| Compound | System | Functional | Remark | Segregation energy from the film's middle (negative if favorable) [eV per Ce] |
|---|---|---|---|---|
| free-standing (101) slab of tetragonal (P42/nmc) HfO₂ with 6 cation layers | indexed on a 3.6 × 3.6 × 5.2 Å cell, bare, doped with 1 Ce for Hf per 45 Å² cell, dopants in the second cation layer | r2SCAN+rVV10 | this method missed its lab check; the doped film is only metastable | -0.011 |